surface-bound C$_2$H$_2$ on aluminum-terminated Ni$_2$Al$_3$(10$\bar{1}$1) by rev-vdW-DF2 → shortest interfacial C–Al bond, adsorbate C to surface Al 1.99 angstrom, intra-adsorbate C–H bond length 1.10 angstrom, intra-adsorbate C–C bond length 1.50 angstrom
surface-bound CH$_3$CH(CH$_3$)NCCH$_3$ on aluminum-terminated NiAl(100) by rev-vdW-DF2 → shortest interfacial C–Al bond, adsorbate C to surface Al 2.07 angstrom, shortest interfacial N–Al bond, adsorbate N to surface Al 2.00 angstrom, largest C-C bond length inside the adsorbate 1.53 angstrom, maximum C–N bond distance in the adsorbate 1.55 angstrom
CHC adsorbed on Al/Cu-terminated θ-CuAl$_2$ (101) slab by rev-vdW-DF2 → shortest interfacial C–Al bond, adsorbate C to surface Al 2.01 angstrom, shortest interfacial C–Cu bond, adsorbate C to surface Cu 2.33 angstrom, intra-adsorbate C–C bond length 1.42 angstrom, intra-adsorbate C–H bond length 1.10 angstrom
CH$_3$CC at Al-terminated ZrAl$_3$(110) (D0₂₃ phase) by rev-vdW-DF2 → shortest interfacial C–Al bond, adsorbate C to surface Al 1.97 angstrom, shortest interfacial C–Zr bond, adsorbate C to surface Zr 2.31 angstrom, largest C-C bond length inside the adsorbate 1.50 angstrom, intra-adsorbate C–H bond length 1.10 angstrom